First-principles data

InGaZnO$_{4}$ (amorphous, quench rate = 3 K/ps), In atom (bonded to 6 O; 2.81 Å from the defect) at interstitial H (charge +1; as a hydroxyl; nearest metals In at 2.3 Å, Zn at 2.4 Å, Zn at 2.4 Å, Ga at 2.7 Å and In at 2.8 Å)
functional: LAK on r²SCAN geometries
remark: such values missed their lab check, which had only other elements; a learned potential made the glass; includes a lasting rearrangement of the glass
QCC C_Q for In-115: -151 MHz

HCl-adsorbed bixbyite In$_{2}$O$_{3}$(111) (0.6 HCl/nm², initially bare), 1.78 nm² surface cell
functional: r²SCAN+rVV10
remark: from a provisional projection
mean ICOHP per Cl-In bond, added Cl with 2 In neighbors: -2.63 eV
avg. Cl-In bond order from ICOBI, added Cl on 2 In: 0.37